Calculated properties

| formula | space group | case | method | remark | result |
|---|---|---|---|---|---|
| Ga2Se5 | C2/m | - | HSE06+D3 | - | calculated smallest valence-to-conduction band separation at the same k-point 2.19 eV; calculated fundamental gap including spin–orbit effects 1.75 eV; crystal density 5.44 g/cc; decomposition energy (negative if stable) 41 meV/atom |
| Y-Pt-Zn compound Y2PtZn16 | R3m | - | r²SCAN+rVV10 | - | heat of formation -0.35 eV atom⁻¹ |
| tetragonal BaC2 | I4/mmm | - | HSE06 | - | calculated smallest valence-to-conduction band separation at the same k-point 3.47 eV |
| LiWO2(PO4) | Pna21 | - | r2SCAN | - | crystal density 5.46 g/cc; decomposition energy (negative if stable) 55 meV/atom; cohesive energy of the solid 5.67 eV atom⁻¹ |
| terbium nickel germanide TbNiGe3 | Cmmm | - | r2SCAN | 4f levels left out | calculated VBM–CBM gap 0.00 eV |
| B6P | R-3m | - | G0W0@r²SCAN | - | calculated minimum direct band gap (G0W0+SOC) 3.63 eV; calculated difference between the direct and fundamental band gaps (G0W0+SOC) 0.27 eV |
| lutetium aluminum oxide Lu3AlO6 | Cmc21 | - | r2SCAN | - | volume per atom 12.3 Å3/atom |
| Tb-Mg-Ni compound TbMgNi | Cmcm | (101) surface plane, treated as non-magnetic | r2SCAN | - | E_vac − EF 3.56 eV |
| Ruddlesden-Popper Ba2ZrO4 | I4/mmm | carbon in an interstitial position | r2SCAN | with one O atom pushed out of its site | Eb of one added C atom -4.13 eV; relaxation volume of one C interstitial 13.6 Å^3 |
| Ruddlesden–Popper Ca3Mn2O7 | Cmc21 | - | r²SCAN+U+rVV10 | - | maximum magnetic moment on an individual atom 2.51 μ_B; spontaneous magnetization 0.00 T; energy advantage of parallel spin alignment over the best alternative arrangement -28 meV per magnetic atom |
| Sr10MnRu4O20 | I4/mmm | - | r2SCAN | - | rigidity modulus 79 GPa; Young's modulus (Y) 200 GPa |
| hafnium vanadium fluoride HfVF6 | Fm-3m | - | r2SCAN | - | bulk modulus K 85 GPa |